HSE12s gives h-BN ([112̄0], [0001] shear strain component = +2.4%) a computed energy gap of 5.67 eV. When unstrained BN (hexagonal, P63/mmc) is measured, the band gap is 5.97 eV (single crystal).

PBEsol gives LaBiO₂Te (space group I4mm) (lattice parameters set to LaYO₂Te values) a lowest optical phonon frequency at Γ (imaginary shown as negative) of 65.70 cm-1.

r2SCAN predicts that AlTaO₄ (space group I4₁md) has a static εr of 29.4.

r2SCAN predicts that Sc₂InAl₂GaN₆ (space group Pm) has a cell volume per atom of 10.2 Å³/atom.